Computed values

r2SCAN meta-GGA run on ScLuO3 (Ia-3, #206), random alloy finished: average Sc–O bond length = 2.14 Å, average Lu–O bond length = 2.21 Å
r2SCAN meta-GGA run on Cr2Ga0.25Ge0.75C (P63/mmc), random alloy finished: average Cr–Ga bond length = 2.66 Å, average Cr–Ge bond length = 2.65 Å, average NN distance d(Ga–Ga) = 2.96 Å, average Ga–Ge bond length = 2.99 Å, average NN distance d(Ge–Ge) = 3.02 Å
r²SCAN+U run on Ni0.938Zn0.062O (Fm-3m, #225), random alloy finished: average Ni–O bond length = 2.09 Å, average Zn–O bond length = 2.11 Å
r2SCAN meta-GGA run on Hf0.25Mg0.75B2 (P6/mmm), random alloy finished: average Hf–B bond length = 2.49 Å, average Mg–B bond length = 2.50 Å
r2SCAN meta-GGA run on Al2.5Ru1.5C3 (R-3m, #166), random alloy finished: average Al–C bond length = 2.07 Å, average Ru–C bond length = 2.12 Å
r2SCAN meta-GGA run on Gd0.5La1.5CuO4 (I4/mmm, #139), random alloy finished: average Gd–O bond length = 2.28 Å, average La–O bond length = 2.37 Å
r2SCAN meta-GGA run on Ti0.75Mg0.25B2 (P6/mmm, #191), random alloy finished: average Ti–B bond length = 2.40 Å, average Mg–B bond length = 2.42 Å
r2SCAN meta-GGA run on Pd0.492Ag0.508 (Fm-3m, #225), random alloy finished: average NN distance d(Pd–Pd) = 2.81 Å, average Pd–Ag bond length = 2.83 Å, average NN distance d(Ag–Ag) = 2.85 Å
r2SCAN meta-GGA run on Sr0.5Ba0.5Cu2Ga (R-3m, #166), random alloy finished: average Sr–Cu bond length = 3.34 Å, average Sr–Ga bond length = 3.67 Å, average Ba–Cu bond length = 3.39 Å, average Ba–Ga bond length = 3.72 Å
r2SCAN meta-GGA run on GaN0.978Sb0.022 (F-43m, #216), random alloy finished: average Ga–N bond length = 1.96 Å, average Ga–Sb bond length = 2.38 Å
r²SCAN+rVV10 run on Sb0.5Bi0.5Te (P-3m1, #164), random alloy finished: average NN distance d(Sb–Sb) = 2.90 Å, average Sb–Bi bond length = 2.98 Å, average Sb–Te bond length = 3.10 Å, average NN distance d(Bi–Bi) = 3.05 Å, average Bi–Te bond length = 3.15 Å
r²SCAN+rVV10 run on Hf0.857Pt0.143Se2 (P-3m1, #164), random alloy finished: average Hf–Se bond length = 2.67 Å, average Pt–Se bond length = 2.56 Å
r2SCAN meta-GGA run on AgIn0.733Al0.267O2 (R-3m), random alloy finished: average In–O bond length = 2.17 Å, average Al–O bond length = 1.96 Å
r2SCAN meta-GGA run on Cu2MgSiSe3S (Pmn21), random alloy finished: average Cu–Se bond length = 2.42 Å, average Cu–S bond length = 2.29 Å, average Mg–Se bond length = 2.58 Å, average Mg–S bond length = 2.49 Å, average Si–Se bond length = 2.29 Å, average Si–S bond length = 2.16 Å
r²SCAN+rVV10 run on GeSe0.75S1.25 (Fdd2, #43), random alloy finished: average Ge–Se bond length = 2.36 Å, average Ge–S bond length = 2.23 Å
r2SCAN meta-GGA run on Pd0.746Al0.254 (Fm-3m), random alloy finished: average NN distance d(Pd–Pd) = 2.79 Å, average Pd–Al bond length = 2.67 Å, average NN distance d(Al–Al) = 2.97 Å
r²SCAN+rVV10 run on Mo0.95Mn0.05Te2 (P63/mmc, #194), random alloy finished: average Mo–Te bond length = 2.72 Å, average Mn–Te bond length = 2.66 Å
r2SCAN meta-GGA run on Zr0.25Th0.75Ge2 (Cmcm, #63), random alloy finished: average Zr–Ge bond length = 3.02 Å, average Th–Ge bond length = 3.14 Å
r2SCAN meta-GGA run on Sr0.083Ca0.917Ta2O6 (Pnma), random alloy finished: average Sr–O bond length = 2.54 Å, average Ca–O bond length = 2.48 Å
r2SCAN meta-GGA run on Si2.25Fe0.75N4 (P63/m, #176), random alloy finished: average Si–N bond length = 1.74 Å, average Fe–N bond length = 1.85 Å
r²SCAN+rVV10 run on Hf0.619W0.381Se2 (P-3m1, #164), random alloy finished: average Hf–Se bond length = 2.65 Å, average W–Se bond length = 2.59 Å
r2SCAN meta-GGA run on In0.933Sc0.067N (P63mc, #186), random alloy finished: average In–N bond length = 2.16 Å, average Sc–N bond length = 2.11 Å
r2SCAN meta-GGA run on Al0.492Pt0.508 (Fm-3m), random alloy finished: average NN distance d(Al–Al) = 2.88 Å, average Al–Pt bond length = 2.69 Å, average NN distance d(Pt–Pt) = 2.91 Å
r2SCAN meta-GGA run on Hf0.75Sc0.25Ge2 (Cmcm), random alloy finished: average Hf–Ge bond length = 2.88 Å, average Sc–Ge bond length = 2.88 Å